First-principles data

At the r2SCANh level, LuOI [P4/nmm, No. 129] shows a theoretical smallest direct band-gap energy E_g,dir of 4.75 eV, a theoretical band gap with SOC of 4.14 eV, a volumetric mass density of 7.45 g/cm³ and an energy above the convex hull of competing phases of 6 meV per atom. At the HSE06 level, PbZrB2O6 [R-3, No. 148] shows a theoretical smallest direct band-gap energy E_g,dir of 5.56 eV. At the r2SCAN level, Mn5Ge3B [P63/mcm] shows a formation enthalpy of -0.18 eV per atom. At the r2SCAN level, Fe5Sr2O10 [P1, No. 1] shows a volumetric mass density of 5.25 g/cm³, an energy above the convex hull of competing phases of 61 meV per atom, a cohesive energy (E_coh) of 5.25 eV per atom and a density of states at the Fermi level of 0.04 per eV per atom. At the r2SCAN level, IrSi3P3 [R3m, No. 160] shows a volume of 16.9 Å^3/atom. At the PBE level, CrCsF3 [I4/mcm, No. 140] shows a volumetric mass density of 4.38 g/cm³, an energy above the convex hull of competing phases of 126 meV per atom and a cohesive energy (E_coh) of 4.14 eV per atom. At the r2SCAN level, TaTi2O6 [P4_2/mnm, No. 136] shows a formation enthalpy of -3.22 eV per atom. According to r2SCAN, MnAu2 [Pnma] has a formation enthalpy of -0.25 eV per atom. At the r2SCAN+U level, Fe2Sr3O4Cl2 [I4/mmm, No. 139] shows a volume of 16.7 Å^3/atom. According to PBE, CsLa2Ti2NbO10 [P4/mmm] has a volumetric mass density of 5.18 g/cm³, an energy above the convex hull of competing phases of 50 meV per atom and a cohesive energy (E_coh) of 6.65 eV per atom. According to HSE06, CsRbThBr6 [I-4] has a theoretical smallest direct band-gap energy E_g,dir of 5.41 eV. At the HSE06 level, TaLaO4 [P2/c, No. 13] shows a theoretical energy band gap of 5.55 eV. At the r2SCAN level, SnYK [Pnma, No. 62] shows a volumetric mass density of 3.85 g/cm³, an energy above the convex hull of competing phases of 110 meV per atom and a cohesive energy (E_coh) of 3.22 eV per atom. According to r2SCAN+rVV10, LiMnP [Pnma] has a formation enthalpy of -0.63 eV per atom. At the r2SCAN level, PtFe2CaO6 [Pbca, No. 61] shows a volume of 12.2 Å^3/atom. According to GW (G₀W₀@HSE06), Ba4Sb2IBr [R-3m, No. 166] (start: HSE06) has a theoretical energy band gap of 2.07 eV. At the PBEsol level, FeRb2F4 [I4/mmm, No. 139] shows a magnetic moment per atom of 0.00 μB per atom. According to HSE06, MnCaSrSb2 [Cc, No. 9] has a theoretical energy band gap of 1.14 eV. According to PBEsol+DMFT at 600 K with U = 7.9 eV, paramagnetic, NaNi2O4 [C2/m] (u: 7.9, double counting: following, kelvin: 600) has an energy gap from paramagnetic DMFT of 0.0 eV, a mass renormalisation factor within DMFT of 1.8, a γ_DMFT per f.u. of 39.4 mJ/(mol K²), a largest persistent on-site moment along one axis in the paramagnetic DMFT solution of 0.5 μB and a maximum root-mean-square z component of the instantaneous local moment in DMFT of 1.25 μB. At the r2SCAN level, EuSO4 [Cmcm, No. 63] (remark: the magnetic order is undecided) shows a largest atomic magnetic moment of 6.79 μB, a volume magnetization μ_0M of 0.94 T and an energy gain of the FM state over the most stable alternative spin configuration of 0.0 meV per magnetic atom. According to r2SCAN+U, CoGeF8 [P-43m, No. 215] has a formation enthalpy of -2.09 eV per atom. According to r2SCAN, Cs2HgSe2O6 [R-3m, No. 166] has a shear modulus of 8 GPa and a tensile modulus of 22 GPa. According to r2SCAN+rVV10, TiCs2I6 [Fm-3m, No. 225] has a reaction energy for loss of iodine as a solid of 0.70 eV per atom and a first-stage gravimetric iodine release capacity of 11.8 %. At the r2SCAN+rVV10 level, BiAgNa2 [Cmcm, No. 63] shows a formation enthalpy of -0.34 eV per atom. At the r2SCAN level, GaSi3P [Cc, No. 9] shows a volumetric mass density of 3.06 g/cm³, an energy above the convex hull of competing phases of 102 meV per atom and a cohesive energy (E_coh) of 4.15 eV per atom. According to HSEsol, TlMgKSb2 [I-4m2, No. 119] has a volume of 32.0 Å^3/atom. At the PBE force theorem, mean field level, Cr5NaSe8 [C2/m, No. 12] (transition: Curie) shows a T_C (MFA, magnetic force theorem) of 329 K. According to r2SCAN fit to orders, mean field, Ru2SrO6 [P-31m, No. 162] (transition: Néel) has a mean-field Néel temperature T_N from energy mapping of 937 K. According to r2SCAN, beta-CuB4O7 has a formation enthalpy of -2.25 eV per atom. At the DD-RSH-CAM with spin-orbit coupling level, CsGeI3 [R3m] shows a theoretical difference between the lowest direct and fundamental band gaps (E_dir − E_g) in DD-RSH-CAM of 0.01 eV. At the rev-vdW-DF2 level, TiTeI [P-3m1, No. 164] shows a volumetric mass density of 5.80 g/cm³, an energy above the convex hull of competing phases of 73 meV per atom and a density of states at the Fermi level of 0.64 per eV per atom. At the PBE level, Sn2Nb [Fddd, No. 70] shows a B_0 of 97 GPa.